Simulation summary

1. La₃YTe₆ [Pnnm, no. 58]: r²SCAN+rVV10 average Bader volume of La 23.4 Å³, average Bader volume of Y 16.1 Å³, average Bader volume of Te 41.6 Å³
2. CaMg₄Ge₂ [P4₂/mnm, no. 136]: r2SCAN meta-GGA average Bader volume of Ca 16.0 Å³, average Bader volume of Mg 8.6 Å³, average Bader volume of Ge 48.0 Å³
3. VMnPd₁₄ [P4/mmm, no. 123]: r2SCAN meta-GGA average Bader volume of V 9.9 Å³, average Bader volume of Mn 10.5 Å³, average Bader volume of Pd 15.4 Å³
4. MgRh2O4 [Pnma]: r2SCAN meta-GGA average Bader volume of Mg 4.9 Å³, average Bader volume of Rh 11.7 Å³, average Bader volume of O 10.5 Å³